Simulation summary

## VTaSi₂ (Pmmm), at 5 GPa
GGA-PBE results
N(E) within ~0.2 eV of E_F: 0.566 states/eV per atom

## FeCo3 (Pmmm), -1% uniaxial strain along [010]
GGA-PBEsol results
N(E) within ~0.2 eV of E_F: 1.009 states/eV per atom
average Fermi velocity: 3.018 10⁵ m/s
spin polarization near the Fermi level: -54.75 %
maximum local spin moment: 2.439 μ_B
energy relative to the unstrained structure: 0.488 meV/atom
applied uniaxial stress (σ > 0 for tension): -1.404 GPa

## WMoSi (P3m1)
revTPSS results
N(E) within ~0.2 eV of E_F: 0.775 states/eV per atom
average Fermi velocity: 3.331 10⁵ m/s

## HfTaN₂ (P-6m2)
GGA-PBE results
N(E) within ~0.2 eV of E_F: 0.327 states/eV per atom
average Fermi velocity: 4.892 10⁵ m/s

## Cd₃SeTe₂ (P-3m1)
GGA-PBE results
N(E) within ~0.2 eV of E_F: 0.352 states/eV per atom

## Mo3SnTe8, sheet, +2.4% biaxial strain in its plane
r²SCAN+rVV10 results
N(E) within ~0.2 eV of E_F: 0.451 states/eV per atom

## AlVTe₄, two-dimensional crystal, -1.6% biaxial strain in its plane
GGA-PBEsol results
N(E) within ~0.2 eV of E_F: 0.565 states/eV per atom
spin polarization near the Fermi level: 52.27 %
maximum local spin moment: 0.979 μ_B
energy relative to the unstrained structure: 5.229 meV/atom
mean in-plane 2D stress (positive = tensile): -1.283 N/m

## ZrN (P63/mmc)
GGA-PBE results
remark: doubtful
N(E) within ~0.2 eV of E_F: 0.310 states/eV per atom
average Fermi velocity: 5.703 10⁵ m/s